Computed values

CuAu-type In0.5Ga0.5As, Si replacing In next to a vacant In site (Si_In–Va_In), ordered alloy, lowest-energy configuration for each charge state by HSE06 hybrid DFT (remark: the spin is unsure; not checked against measurements) → relaxation volume in charge state 0 -35.8 Å^3, dE_f/dε for biaxial strain in the (001) plane, tension positive, q = 0 176 meV/%, min ∂E_form/∂ε for uniaxial stress along tetragonal [100], tension positive, minimum taken over orientations, charge state q = 0 48 meV/%, strain coefficient of the formation energy (tension positive) for uniaxial loading along [100] of the tetragonal cell with free lateral relaxation, most positive over orientations, charge 0 124 meV/%
hexagonal La2O3 [P-3m1], Hf replacing La next to Y replacing La (Hf_La–Y_La), most stable geometry for each charge state by r2SCAN meta-GGA (remark: not checked against measurements) → charge-state -1 relaxation volume, Fermi level pinned to the valence band edge -3.3 Å^3, defect relaxation volume in charge state -1 at E_F = E_CBM -3.6 Å^3, gradient of formation energy against tensile biaxial strain, (001) plane, charge -1, p-type limit (E_F at VBM) 103 meV/%, strain derivative of the defect formation energy for uniaxial stress along [100] (tensile strain positive), charge state -1, E_F at the VBM, minimum over defect orientations -24 meV/%, formation energy change per unit tensile strain under [100] uniaxial stress, highest value over orientations, q = -1, E_F at the valence band maximum 43 meV/%
alpha-quartz SiO2 [P3221], C on Si's site next to interstitial Na, in its lowest form at each charge by r2SCAN meta-GGA (remark: not checked against measurements) → charge-state +1 relaxation volume, Fermi level pinned to the valence band edge -16.6 Å^3, defect relaxation volume in charge state +1 at E_F = E_CBM -1.7 Å^3, gradient of formation energy against tensile biaxial strain, (001) plane, charge +1, p-type limit (E_F at VBM) 41 meV/%, strain derivative of the defect formation energy for uniaxial stress along [100] (tensile strain positive), charge state +1, E_F at the VBM, minimum over defect orientations -21 meV/%, formation energy change per unit tensile strain under [100] uniaxial stress, highest value over orientations, q = +1, E_F at the valence band maximum 69 meV/%
zinc-blende ZnS [F-43m], interstitial Co, in the lowest form on its migration path by r2SCAN meta-GGA (remark: not checked against measurements) → charge-state +1 relaxation volume, Fermi level pinned to the valence band edge 8.6 Å^3, defect relaxation volume in charge state +1 at E_F = E_CBM 17.9 Å^3
Zr4Al3 [P6/mmm], N interstitial defect next to a vacant Al site (N_i–Va_Al) by r2SCAN meta-GGA → relaxation volume in a 189-site supercell 7.3 Å^3, separation between the defect atom and its nearest Zr neighbour 2.01 Å, N defect to vacant-site-center distance 2.76 Å
corundum (Al2O3), N replacing O next to Y replacing Al (N_O–Y_Al), most stable geometry for each charge state by DD-r2SCAN (remark: not checked against measurements) → charge-state +1 relaxation volume, Fermi level pinned to the valence band edge 15.3 Å^3, defect relaxation volume in charge state +1 at E_F = E_CBM 23.3 Å^3, gradient of formation energy against tensile biaxial strain, (001) plane, charge +1, p-type limit (E_F at VBM) -348 meV/%, strain derivative of the defect formation energy for uniaxial stress along [100] (tensile strain positive), charge state +1, E_F at the VBM, minimum over defect orientations -196 meV/%, formation energy change per unit tensile strain under [100] uniaxial stress, highest value over orientations, q = +1, E_F at the valence band maximum -83 meV/%
4H-SiC, B replacing C next to Sc replacing Si (B_C–Sc_Si), most stable geometry for each charge state by DD-r2SCAN (remark: the pair may not be bound; not checked against measurements) → charge-state -2 relaxation volume, Fermi level pinned to the valence band edge 14.8 Å^3, defect relaxation volume in charge state -2 at E_F = E_CBM 13.8 Å^3, gradient of formation energy against tensile biaxial strain, (001) plane, charge -2, p-type limit (E_F at VBM) -440 meV/%, strain derivative of the defect formation energy under uniaxial tension along [100], charge state -2, Fermi level at the VBM -175 meV/%
monoclinic HfO2, S replacing O next to Sr replacing Hf (S_O–Sr_Hf), most stable geometry for each charge state by DD-r2SCAN (remark: not checked against measurements) → relaxation volume in charge state 0 14.5 Å^3, dE_f/dε for biaxial strain in the (001) plane, tension positive, q = 0 -405 meV/%, strain coefficient of the formation energy for uniaxial stress along [100], tension positive, charge state q = 0 -127 meV/%
HfZrO4 [Pc], Ta on Hf's site next to a vacancy of Hf, an ordered alloy, in its lowest form at each charge by HSE06 hybrid DFT (remark: not checked against measurements) → charge-state -3 relaxation volume, Fermi level pinned to the valence band edge 4.7 Å^3, defect relaxation volume in charge state -3 at E_F = E_CBM -0.5 Å^3, gradient of formation energy against tensile biaxial strain, (001) plane, charge -3, p-type limit (E_F at VBM) -57 meV/%, strain derivative of the defect formation energy under uniaxial tension along [100], charge state -3, Fermi level at the VBM 37 meV/%
CaF2 [Fm-3m], La on Ca's site next to La on Ca's site, in its lowest form at each charge by HSE06 hybrid DFT (remark: not checked against measurements) → charge-state +1 relaxation volume, Fermi level pinned to the valence band edge 21.0 Å^3, defect relaxation volume in charge state +1 at E_F = E_CBM 33.2 Å^3
wurtzite GaN, Os replacing Ga (Os_Ga), most stable geometry for each charge state by HSE06 hybrid DFT (remark: not checked against measurements) → relaxation volume in charge state 0 3.8 Å^3, dE_f/dε for biaxial strain in the (001) plane, tension positive, q = 0 -124 meV/%, strain derivative of the defect formation energy for uniaxial stress along [100] (tensile strain positive), charge state 0, minimum over defect orientations -61 meV/%, dE_f/dε for uniaxial stress ∥ [100] (ε > 0 in tension, q = 0, max. over orientations) -5 meV/%
c-BN, Be replacing B next to a vacant B site (Be_B–Va_B), most stable geometry for each charge state by DD-r2SCAN (remark: the pair may not be bound; not checked against measurements) → charge-state -2 relaxation volume, Fermi level pinned to the valence band edge 4.9 Å^3, defect relaxation volume in charge state -2 at E_F = E_CBM 3.7 Å^3, biaxial strain coefficient of the defect formation energy ((001) plane, tensile positive), lowest value over all orientations, charge state -2, Fermi energy at the valence-band edge -241 meV/%, biaxial strain coefficient of the defect formation energy ((001) plane, tensile positive), highest value over all orientations, charge state -2, Fermi energy at the valence-band edge -149 meV/%, strain derivative of the defect formation energy for uniaxial stress along [110] (tensile strain positive), charge state -2, E_F at the VBM, minimum over defect orientations -164 meV/%, formation energy change per unit tensile strain under [110] uniaxial stress, highest value over orientations, q = -2, E_F at the valence band maximum -55 meV/%